First-principles data

[PBEsol] (100) rutile chromium(IV) oxide surface, 6.6 Å film: workfunction = 6.0 eV